Calculated properties

## TaMoAu2 in Cmmm
DFT (r2SCAN) results
electronic DOS in a window of about ±0.2 eV centered on the Fermi energy: 0.846 states/eV per atom
Fermi-surface average of v_F: 4.302 10⁵ m/s
direction-averaged ω_p: 5.849 eV
ρ_0λ averaged over transport directions: 7.991 10⁻¹⁶ Ω m²

## triclinic CuPS₄ in #2
evGW0@r2SCAN results
computed band-gap energy: 2.36 eV

## monoclinic AlIn₂Ir₂ in #12
N12 results
electronic DOS in a window of about ±0.4 eV centered on the Fermi energy: 0.336 states/eV per atom

## monoclinic strontium aluminate in #11
hybrid DFT (HSE06) results
Debye temperature from elastic constants: 662.9 K